| Crystal | Space group | System | Theory | Remark | Result | experimental value |
|---|---|---|---|---|---|---|
| KNa2P | Fm-3m, No. 225 | (110)-oriented surface, 12.7 Å film | HSE06 | - | CBM depth below vacuum 2.32 eV | - |
| Nb3In | Pm-3n, No. 223 | W(In), 1 in 8 | r2SCAN | - | mean density of states in a window of roughly ±0.4 eV centred on EF 1.106 states/eV per atom | - |
| NpPd5Al2 | Fmmm, No. 69 | neutral V(Pd) (12-fold site), 32-atom cell | HSE06 | - | mean density of states in a window of roughly ±0.4 eV centred on EF 0.242 states/eV per atom; total magnetic moment per cell 0.059 Bohr magnetons; maximum local spin moment 3.689 Bohr magnetons | - |
| V5W4Ru | P4/mmm | (101) surface, 8.9 Å film | BEEF-vdW | doubtful: it includes the strain energy of another functional's geometry | surface energy σ 3.48 J/m2 | - |
| La3BiO6 | R-3, No. 148 | Br(O) (site 2 of 2), 1 in 24 | BEEF-vdW | doubtful: it includes the strain energy of another functional's geometry | substitution energy 2.93 eV | - |
| CaMg5Sn6 | C2/m | - | MACE-MPA-0 (machine-learned potential) | doubtful | atomic volume 24.6 Å³ per atom | - |
| Ti2Ru5Al3 | P2/m, No. 10 | (110)-oriented surface, 5.5 Å film | HSE06 | - | theoretical bandgap energy 0.00 eV | - |
| Pd2NiAg3Sn2 | Pm, No. 6 | Au(Pd) (site 2 of 2), 1 in 8 | r2SCAN | - | mean density of states in a window of roughly ±0.4 eV centred on EF 0.451 states/eV per atom | - |
| RbLi2YCl6 | R-3, No. 148 | neutral Cl(i), 40-atom cell | DD-r2SCANH | - | theoretical gap between the highest occupied and lowest unoccupied levels 4.928 eV; total magnetic moment per cell 1 Bohr magnetons; maximum local spin moment 0.460 Bohr magnetons | - |
| Ni6PtGe4 | P3m1, No. 156 | - | r2SCAN | - | length of lattice vector a 3.925 Å; c 10.81 Å | - |
| AlSb | P4_2/mnm, No. 136 | (101)-oriented surface, 11.3 Å film | r2SCAN+D3(BJ) | - | valence band maximum below the vacuum level 5.13 eV | AlSb (phase not stated): ionisation energy = 5.22 eV (photothreshold) |
| CsRhSe2 | P-3m1, No. 164 | - | HISS | - | theoretical direct band gap 2.526 eV | - |